Calculated properties

With derived from the RPA on a second structure type (on r²SCAN's orbitals), we obtain for half-Heusler PtScSb (F4̄3m) an absolute RPA energy difference from the ZrBeSi-type form of 355 meV per atom.

With derived from the RPA on a second structure type (on r²SCAN's orbitals), we obtain for cubic BiIrTh (F4̄3m) an absolute RPA energy difference from the ZrBeSi-type form of 352 meV per atom.

With derived from the RPA on a second structure type (on r²SCAN's orbitals), we obtain for cubic PtYSb (F4̄3m) an absolute RPA energy difference from the ZrBeSi-type form of 147 meV per atom.

Calculations on half-Heusler ZrIrAs (F-43m) with derived from the RPA on a second structure type (on r²SCAN's orbitals) yield an absolute RPA energy difference from the ZrBeSi-type form of 231 meV per atom.